- orthorhombic Ti₃Sn, +3.38% [100]/[010] shear strain: BEEF-vdW theoretical energy gap 0.0 eV
- SeO2 in P42/mbc, +4.5% shear strain between [110] and [001]: r²SCAN+D3(BJ) theoretical energy gap 4.0 eV
- KBiHf₂O₆ in R3: hybrid DFT (HSE06) (remark: doubtful: two programs disagree under PBEsol) compression modulus 102 GPa
- Fe₁₀SnGe in C2/m: SevenNet-l3i5 (machine-learned potential) formation energy from the elements -0.1 eV atom⁻¹
- C₃H₆N₈ in P1̄, (001) in-plane biaxial strain of +2%: r²SCAN+D3(BJ) (remark: doubtful) directional harmonic mean hole mass ⟨1/mh*⟩⁻¹ 3.215 m0
- VCo₂Pb in Fm3̄m: HSE12s theoretical energy gap 0.0 eV
- Zr₂Hf₂S₇Se in Cm, 4 GPa: hybrid DFT (HSE06) unit cell dimension a 12.39 Å, unit-cell parameter b 7.241 Å, unit cell dimension c 7.143 Å, ρ 5.321 g/cm³, avg. NN distance rNN 2.529 Å, shortest center-to-vertex distance in the Hf coordination polyhedron 2.509 Å
- Cu₂CdGeSe₂Te₂ in Fmm2: PET-OMAD-S (machine-learned potential) mean atomic volume 25 Å^3/atom
- Y₂IrNi₃ in R3̄m: r²SCAN+rVV10 theoretical energy gap 0.0 eV
- Mn₄NiIn₅ in P4/mmm: WC average DOS within approximately ±0.2 eV of the Fermi level 0.728 states/eV per atom, spin polarisation near the Fermi level -41.57 %, highest spin magnetic moment among all atomic sites 3.419 Bohr magnetons
- TaVGe in P6̄2m: PET-OMat-S (machine-learned potential) (remark: without LO-TO splitting) highest optical phonon frequency at Γ 342 cm⁻¹
- Fr2NiH4 in I4/mmm, at 4.5 GPa: DFT (PBEsol) mean atomic volume 18 Å^3/atom
- LaCu2Ga2 in P4/nmm: hybrid DFT (HSE06) theoretical energy gap 0.0 eV
- HfCoNiSi₃ in R3m: PET-OMat-S (machine-learned potential) (remark: without LO-TO splitting) highest optical phonon frequency at Γ 335 cm⁻¹
- GeP₂ in Pa3̄: DFT (PBEsol) average DOS within approximately ±0.4 eV of the Fermi level 0.248 states/eV per atom, Hill shear modulus 51.67 GPa, isotropic Young's modulus in the Voigt–Reuss–Hill (VRH) scheme 129.7 GPa, elastic stiffness coefficient c11 146.3 GPa, elastic stiffness coefficient c12 59.13 GPa, elastic stiffness coefficient c44 57.88 GPa
- Na2PbI4 in Imma, Imma order with 62% unlike pairs: WC (remark: doubtful: it includes the strain energy of another functional's geometry) ΔE relative to the Cmmm configuration 58.00 meV atom⁻¹
- Sb2Se5 in C2/m: rev-vdW-DF2 average Sb-site bond length (3 nearest neighbors) 2.645 Å
- Fe9Al2Ge in P-3m1: hybrid DFT (HSE06) average DOS within approximately ±0.4 eV of the Fermi level 0.447 states/eV per atom, spin polarisation near the Fermi level -43.29 %, highest spin magnetic moment among all atomic sites 2.993 Bohr magnetons
- Pt4CuAl5 in P4/mmm: BLYP average DOS within approximately ±0.2 eV of the Fermi level 0.287 states/eV per atom
- C₂₈H₃₂CdO₉ in C2: mBEEF electron effective mass 3.42 m0
- GdPd₂In₃ in P6/mmm: DFT (PBEsol) (remark: without LO-TO splitting) highest optical phonon frequency at Γ 244 cm⁻¹
- Ag₃CuY₄Te₈ in P4̄: B1WC theoretical energy gap 2.4 eV
- SiH₄ in C2/c, 2 GPa: DFT-LDA electron effective mass 0.68 m0
- FeAlSe3 in Cmc21: SevenNet-l3i5 (machine-learned potential) (remark: doubtful: it relaxed to a cell whose proportions differ from the given one's by over 8%) lowest zone-center optical phonon frequency (negative if imaginary) 56.64 cm⁻¹